First-principles data

According to HSE06, Y replacing Si in zincblende SiGe [F-43m] (chemically ordered alloy, total spin moment of 1 μ_B in the 0 charge state and 0 μ_B in the -1 charge state) (remark: from an extrapolated curve; such barriers missed their lab check, and real ones can be far lower) has a classical capture barrier from the configuration-coordinate curves (hole capture at charge -1) of 0.04 eV.
At the HISS level, B replacing Si adjacent to an interstitial H atom in beta-Si3N4 (N↑ − N↓ equivalent to 1 μB at q = -1 and 0 μB at q = -2, higher-lying local minimum at q = -1) (remark: it has rearranged away from the named sites; one charge is never the lowest (negative U); the pair isn't bound at some charges; such barriers missed their lab check, and real ones can be far lower) shows a classical capture barrier from the configuration-coordinate curves (electron capture at charge -1) of 1.94 eV, a Marcus capture barrier (electron capture at charge -1) of 2.10 eV and a Marcus capture barrier (hole capture at charge -2) of 0.71 eV.
At the DD-r2SCAN level, Nb replacing Si in alpha-quartz SiO2 (M_tot = 0 μ_B at q = +1, M_tot = 1 μ_B at q = 0) (remark: the carrier changes its orbital on the way; from an extrapolated curve; such barriers missed their lab check, and real ones can be far lower) shows a classical capture barrier from the configuration-coordinate curves (electron capture at charge +1) of 1.39 eV.
At the HISS level, Se replacing O in InGaZnO4 [P2/m] (cation-ordered structure, O site coordinated by 1 Ga + 3 In, average distance 2.15 Å, total magnetic moment 1 μB for q = +1 and 0 μB for q = 0, metastable configuration for q = +1) (remark: one charge is never the lowest (negative U); such barriers missed their lab check, and real ones can be far lower) shows a classical capture barrier from the configuration-coordinate curves (electron capture at charge +1) of 0.54 eV, a Marcus capture barrier (electron capture at charge +1) of 0.88 eV and a Marcus capture barrier (hole capture at charge 0) of 0.02 eV.
According to r2SCAN, Mo replacing Ga in wurtzite GaN [P63mc] (M_tot = 0 μ_B at q = +3, M_tot = 1 μ_B at q = +2) (remark: from an extrapolated curve; such barriers missed their lab check, and real ones can be far lower) has a classical capture barrier from the configuration-coordinate curves (electron capture at charge +3) of 0.82 eV.
According to HSE06, Cr replacing Si in 4H-SiC (at the k site of Si, total magnetic moment 2 μ_B for q = 0 and 3 μ_B for q = -1) (remark: from an extrapolated curve; such barriers missed their lab check, and real ones can be far lower) has a classical capture barrier from the configuration-coordinate curves (electron capture at charge 0) of 0.10 eV.
At the HISS level, Be replacing Hf in m-HfO2 (M_tot = 1 μ_B at q = -1, M_tot = 0 μ_B at q = -2) (remark: it has rearranged away from the named sites; one charge is never the lowest (negative U); such barriers missed their lab check, and real ones can be far lower) shows a classical capture barrier from the configuration-coordinate curves (electron capture at charge -1) of 1.96 eV and a Marcus capture barrier (electron capture at charge -1) of 2.30 eV.
At the HISS level, an O vacancy in HfZrO4 [Pc] (on the O sublattice with 2 Hf and 1 Zr neighbours, average bond length 2.11 Å, total magnetization 0 μB for q = +2 and 1 μB for q = +1) (remark: the host also self-traps holes; such barriers missed their lab check, and real ones can be far lower) shows a classical capture barrier from the configuration-coordinate curves (hole capture at charge +1) of 2.36 eV and a Marcus capture barrier (hole capture at charge +1) of 1.91 eV.
At the DD-r2SCAN level, N on a lattice site in diamond cubic Si [Fd-3m] (M_tot = 1 μ_B at q = 0, M_tot = 0 μ_B at q = -1) (remark: such barriers missed their lab check, and real ones can be far lower) shows a classical capture barrier from the configuration-coordinate curves (electron capture at charge 0) of 0.01 eV, a Marcus capture barrier (electron capture at charge 0) of 0.00 eV and a Marcus capture barrier (hole capture at charge -1) of 0.67 eV.
According to HSE06, interstitial H in diamond-cubic Ge [Fd-3m] (net spin 1 μB at charge 0 and 0 μB at charge -1, in a metastable form at charge 0) (remark: one charge is never the lowest (negative U); from an extrapolated curve; such barriers missed their lab check, and real ones can be far lower) has a classical capture barrier from the configuration-coordinate curves (electron capture at charge 0) of 0.63 eV, a Marcus capture barrier (electron capture at charge 0) of 0.84 eV, a classical capture barrier from the configuration-coordinate curves (hole capture at charge -1) of 0.00 eV and a Marcus capture barrier (hole capture at charge -1) of 0.00 eV.
At the DD-r2SCAN level, interstitial N in wurtzite ZnO [P63mc] (net spin 2 μB at charge +1 and 1 μB at charge 0) (remark: from an extrapolated curve; such barriers missed their lab check, and real ones can be far lower) shows a classical capture barrier from the configuration-coordinate curves (electron capture at charge +1) of 0.03 eV, a Marcus capture barrier (electron capture at charge +1) of 0.02 eV and a Marcus capture barrier (hole capture at charge 0) of 0.31 eV.
According to HISS, a Si vacancy in HfSiO4 [I41/amd] (M_tot = 2 μ_B at q = -2, M_tot = 1 μ_B at q = -3) (remark: one charge is never the lowest (negative U); the spin is unsure; from an extrapolated curve; such barriers missed their lab check, and real ones can be far lower) has a classical capture barrier from the configuration-coordinate curves (electron capture at charge -2) of 1.50 eV and a classical capture barrier from the configuration-coordinate curves (hole capture at charge -3) of 0.52 eV.
At the DD-r2SCAN level, an In vacancy in bixbyite In2O3 [Ia-3] (6-fold O-coordinated In site, mean distance 2.18 Å, total magnetic moment 1 μB for q = -2 and 0 μB for q = -3, metastable configuration for q = -2) (remark: one charge is never the lowest (negative U); the host also self-traps holes; from an extrapolated curve; such barriers missed their lab check, and real ones can be far lower) shows a classical capture barrier from the configuration-coordinate curves (hole capture at charge -3) of 0.47 eV.
According to HSE06, P on O's site in alpha-Al2O3 [R-3c] (net spin 0 μB at charge +5 and 1 μB at charge +4) (remark: it has rearranged away from the named sites; an unsure charge correction; such barriers missed their lab check, and real ones can be far lower) has a classical capture barrier from the configuration-coordinate curves (hole capture at charge +4) of 0.13 eV and a Marcus capture barrier (hole capture at charge +4) of 0.14 eV.
At the HISS level, Te replacing O in β-Ga2O3 (oxygen site having 3 gallium neighbours, mean distance 1.91 Å, excess of spin-up over spin-down worth 0 μB at charge +2 and 1 μB at charge +1) (remark: a lower electronic state was found; one charge is never the lowest (negative U); one vibration describes it poorly; from an extrapolated curve; such barriers missed their lab check, and real ones can be far lower) shows a classical capture barrier from the configuration-coordinate curves (electron capture at charge +2) of 0.04 eV.
At the HSE06 level, Li replacing Zr in monoclinic ZrO2 (M_tot = 0 μ_B at q = -1, M_tot = 1 μ_B at q = -2) (remark: one charge is never the lowest (negative U); one vibration describes it poorly; the host also self-traps holes; from an extrapolated curve; such barriers missed their lab check, and real ones can be far lower) shows a classical capture barrier from the configuration-coordinate curves (hole capture at charge -2) of 0.52 eV and a Marcus capture barrier (hole capture at charge -2) of 0.14 eV.